DFT results

We ran r2SCAN on a Zn atom (neighbours O at 1.97, 1.98 and 2.01 Å; H at 1.58 Å; nearest metal Zn at 2.72 Å; 1.58 Å from the defect) at interstitial H (charge -1; as H on metal; nearest metals Zn at 1.6 Å, Zn at 1.8 Å, Zn at 2.2 Å, Zn at 3.3 Å and Zn at 3.3 Å) in amorphous oxide of In and Zn in the atomic ratio 1:5 (remark: such values missed their lab check; a learned potential made the glass; usually not the lowest form at this charge; includes a lasting rearrangement of the glass) and found that its ⁶⁷Zn NQCC (C_Q) is -19.2 MHz and its electric field gradient asymmetry parameter is 0.34.

When the reaction cod* → cyclo[CH2CH2CHCHCH2CHCHCH]* + H* on Al/Cu-terminated θ-CuAl2(101) (cod: 1,5-cyclooctadiene) is calculated with optB88-vdW//rev-vdW-DF2 (remark: the same calculation in rev-vdW-DF2 missed its lab check), the Ea from the adsorbed reactant is 0.93 eV and the transition-state energy relative to the gas-phase reactant is 0.16 eV.

We ran LAK on r2SCAN geometries on an O atom (bonded to 3 In and 1 Zn; 3.19 Å from the defect) at an O vacancy with one H 2.2 Å away (charge -1; as H on metal; the missing O was bonded to 2 Ga and 1 Zn; the metals nearest to the vacant site are Ga at 1.6 Å, Zn at 1.7 Å, Ga at 2.7 Å, Zn at 3.1 Å and Zn at 3.2 Å) in a-InGaZnO (In:Ga:Zn = 1:1:2) (remark: such values missed their lab check; a learned potential made the glass; metals trap two of the electrons, and in HSE06 such forms are almost never as stable as charge +1; includes a lasting rearrangement of the glass) and found that its ¹⁷O quadrupole coupling C_Q (eQV_zz/h) is 1.73 MHz.

When a C atom (bonded to O and Co; one of 5 alike) of intact adsorbed dicobalt hexacarbonyl tert-butylacetylene on bare, unpassivated (-111) surface of the monoclinic polymorph of HfO2 (coverage 0.76 per nm²) is calculated with HSE06 ΔSCF on r2SCAN+rVV10 geometries (remark: not checked against measurements; at best metastable, as a reacted form is lower; less sure, as electrons probably drifted into a level that the hole pulls down), the core-level C 1s binding-energy shift (relative to C bonded to O and Co in gaseous CCTBA, a mean over 6 such atoms) is -1.04 eV.

When a tantalum-on-silicon substitution in 4H-SiC (4H polytype, charge 0, spin 1/2, on the quasi-cubic site of Si, about C1 symmetry, nucleus: Si with 4 C at 1.85 to 1.89 Å, 3.15 Å from the atom with the most spin, mean of 2 alike) is calculated with HSE06 (remark: not fully relaxed; the isotropic part lacks core polarization), the weakest principal silicon-29 hyperfine coupling is -50.5 MHz, the ²⁹Si hyperfine parameter A2 (principal values ordered by magnitude) is -50.9 MHz and the ²⁹Si A-tensor eigenvalue of greatest magnitude is -58.7 MHz.

When the band of the twist of CH2 bonded to C and O (mixed with the rock of CH3 bonded to C; 3 modes per cell) at the reacting site after the step O-H* + Hf(OEt)4 → O-Hf(OEt)3* + EtOH on α-cristobalite SiO2(101) with 4.9 single silanols per nm² (1.6 nm² cell) is calculated with r2SCAN+rVV10 (remark: such values missed their lab check in r2SCAN+rVV10; the product may have lower forms), the intensity-weighted average harmonic wavenumber is 1302 cm^-1 and the harmonic wavenumber ν̃ of the deuterated analogue (D instead of H) is 931 cm^-1.

We ran HSE06 on r2SCAN geometries on a Ga atom (bonded to 4 O; 2.66 Å from the defect) at interstitial H (charge -1; as H on metal; nearest metals Ga at 1.6 Å, Ga at 2.0 Å, Ga at 2.7 Å, Ga at 2.9 Å and Ga at 2.9 Å) in amorphous Ga2O3 (remark: such values missed their lab check; a learned potential made the glass; usually not the lowest form at this charge) and found that its ⁷¹Ga quadrupole coupling constant (C_Q) is 21.4 MHz.

When the band of the symmetric Hf-N stretch of N bonded to two C and Hf (mixed with the rock of CH3 bonded to N; symmetric N-C stretch of CH3 bonded to N; one mode per cell) at the reacting site after the step Si-H* + Hf(NMe2)4 → Si-Hf(NMe2)3* + HNMe2 on Si0.5Ge0.5(100)-(2×1):H (one H bonded to each dimer atom) (1.2 nm² cell) is calculated with rev-vdW-DF2 (remark: not checked against measurements; one random arrangement of the alloy; the product may have lower forms), the IR intensity per cell with the field normal to the surface is 2.6 km/mol.

We ran ωB97X-D3(BJ) on the gas-phase Ta(CH3O)2(CH3)3 + Al(CH3)3 ligand-exchange product complex before dissociation into Ta(CH3O)(CH3)4 and Al(CH3O)(CH3)2 (singlet) and found that its Ta–O distance (bond broken in the reaction) is 2.14 Å, its Ta–O Mayer BO (bond cleaved in the reaction) is 0.51, its Al–C distance (bond broken in the reaction) is 3.57 Å, its Al–C Mayer BO (bond cleaved in the reaction) is 0.00, its r(Ta–C) for the bond made in the reaction is 2.18 Å and its Ta-C Mayer bond order (bond formed by the reaction) is 1.17.

We ran HSE06 on a Si atom (bonded to 1 H at 1.59 Å and 3 Si at 2.34 Å; bonded to the added H; 9.0 Å into the Si from the interface) at interstitial H (charge +1; 7.8 Å into the Si from the interface) in a stack of SiO2/Si(110) stack (remark: one small model of the interface) and found that its ground-state IAO charge of Si is 0.22 e.

We ran r2SCAN+rVV10 on an orthorhombic (Pca2_1) ZrO2(001) ferroelectric capacitor with Ti-terminated TiN(111) electrodes at zero bias (8 cation planes thick, rock-salt TiN strained to fit the film, abrupt single-domain model, polarization counted from cubic fluorite, with 1/2 H added for each outermost cation at its top interface, polarized toward the top interface, at the interface that the polarization points toward) (remark: not checked against measurements; the film reconstructed here) and found that its 2D density of H(film)···Ti(electrode) close contacts is 10.0 per nm², its shortest contact distance between film H and electrode Ti atoms is 1.91 Å, its mean contact distance between the film's hydrogen and the electrode's titanium atoms is 2.02 Å, its 2D density of O(film)···Ti(electrode) close contacts is 22.5 per nm², its shortest contact distance between film O and electrode Ti atoms is 2.06 Å and its mean contact distance between the film's oxygen and the electrode's titanium atoms is 2.16 Å.

When an O atom (bonded to 2 Ga and 1 Zn at 1.83 to 1.95 Å) in amorphous oxide of Ga and Zn in the atomic ratio 5:1 (defect-free, quenched sample 7) is calculated with r2SCAN with semicore states (remark: such values missed their lab check; a learned potential made the glass), the ¹⁷O quadrupole coupling C_Q (eQV_zz/h) is 5.17 MHz.

When O vacancy with added N near the amorphous ZrO2/amorphous Al2O3 interface (0.1 Å into the amorphous Al2O3 from interface 1) is calculated with HISS (remark: one site in one model; the defect moves or rebonds away from this site; not checked against measurements), the binding energy of N relative to a free N atom (positive if bound), charge state +1 before and after binding is 3.72 eV.

When a Si atom (bonded to 2 H and 2 Cl) of intact adsorbed SiH2Cl2 on clean (10-10) surface of β-Si3N4 (coverage 0.76 per nm²) is calculated with r2SCAN ΔSCF on r2SCAN+rVV10 geometries (remark: not checked against measurements; at best metastable, as a reacted form is lower), the ΔBE(Si 2p3/2) vs. Si bonded to 2 H and 2 Cl in SiH2Cl2(g) is -0.41 eV, the initial-state ΔBE of Si 2p3/2 (reference: Si bonded to 2 H and 2 Cl in SiH2Cl2 vapor) is 1.07 eV and the Si 2p3/2 final-state shift with respect to Si bonded to 2 H and 2 Cl in the free SiH2Cl2 molecule is -1.48 eV.

When H loss from cyclo[CCCH2CH2CCHCH2CH2]* to the surface, giving cyclo[CCCH2CH2CCCH2CH2]* + H*, on Ir(100) is calculated with RPBE//rev-vdW-DF2, the Ea from the adsorbed reactant is 0.22 eV.

We ran PBEsol on zincblende GaN with 16.7% Sb cation substitution (stress-free, one quasi-random Ga40Sb8N48 cell) (remark: not checked against measurements; sensitive to the k-mesh or electronic state) and found that its energy relative to the wurtzite phase is 1.6 meV per formula unit.

We ran r2SCAN ΔSCF on r2SCAN+rVV10 geometries on an N atom (in a molecule with no bond to the surface; bonded to N and C) of intact adsorbed benzotriazole on Ru(0001) with 1 ML of H in fcc sites (coverage 0.99 per nm²) (remark: its lab check passed, but had no case like this; a charge-transfer final state, so the main line may lie higher) and found that its N 1s BE (vs. EF, one-point calibration to experiment) is 398.77 eV.

When interstitial Br in MoN in Pnma (most stable site, Br takes a site of N and pushes that atom out, Br next to 6 Mo and 8 N, host N displaced off the lattice sites) is calculated with r2SCAN, the minimum Br-Mo distance is 2.41 Å, the minimum Br-N distance is 2.72 Å and the Br offset from the closest perfect-lattice N position (a vacancy) is 0.02 Å.

We ran HSE06 on a ruthenium interstitial defect in sapphire (Al2O3) (charge +3, spin 1/2, about C1 symmetry, nucleus: Al with 6 O at 1.85 to 1.99 Å, 3.37 Å from the atom with the most spin, the lower in isotropic coupling's size of 2 such) and found that its ²⁷Al quadrupolar coupling constant is 1.49 MHz, its asymmetry parameter η is 0.64, its atomic spin population (Voronoi partitioning) is 0.003 electrons, its site-projected net spin of s character (PAW sphere) is 0.001 electrons, its spin-up minus spin-down p occupation in the atom's PAW sphere is 0.002 electrons and its atomic d spin population ρd (PAW sphere) is 0.001 electrons.

When an N atom (in C3H10NSi; bonded to H and Si, and to Ti of the surface) of the adsorbed product of the step SiMe3(NHSiMe3) → SiMe3* + NHSiMe3* on clean (100)-oriented TiN surface (coverage 0.86 per nm²) is calculated with r2SCAN on r2SCAN+rVV10 geometries (remark: the program warned about the relaxation's electronic state; the product may have lower forms; the hole is probably overscreened in this small cell), the N Bader charge (core-hole state, incl. hole charge) is -1.45 e and the adsorbate Bader electron gain in the core-hole state (overstates charge transfer) is 0.48.

When an O atom (bonded to 4 In; 2.82 Å from the defect) at an O vacancy holding one H (charge -1; as H on metal; the missing O was bonded to 2 In and 2 Ga; nearest metals In at 1.9 Å, Ga at 1.9 Å, Ga at 2.1 Å, In at 2.6 Å and Ga at 3.5 Å) in amorphous In-Ga oxide (In:Ga = 2:1) is calculated with r2SCAN (remark: such values missed their lab check; a learned potential made the glass; metals trap two of the electrons, and in HSE06 such forms are almost never as stable as charge +1), the ¹⁷O quadrupole coupling C_Q (eQV_zz/h) is -2.06 MHz and the electric field gradient asymmetry parameter is 0.45.

When a technetium-on-magnesium substitution in rocksalt MgO (charge +2, spin 3/2, about Oh symmetry, nucleus: Tc with 6 O at 2.02 Å, part of the defect and with the most spin) is calculated with HSE06 (remark: not checked against measurements), the ⁹⁹Tc quadrupole coupling χ = eQV_zz/h is 0.00 MHz.

When vacancy-mediated iron diffusion on the nitrogen sublattice in TaTiN2 in I4_1/amd, #141 (an ordered alloy) is calculated with optB86b-vdW on r2SCAN geometries (remark: the same calculation in r2SCAN missed its lab check), the activation energy for diffusion with a frozen-in vacancy concentration is 1.85 eV.

When a single Ag adatom on Rh(111) under 3% of biaxial tension is calculated with r2SCAN+rVV10 (remark: this method missed its lab check on metal adatoms; the slab's magnetism may be an artefact), the E_ads (vs. isolated atom, negative = bound) is -2.859 eV.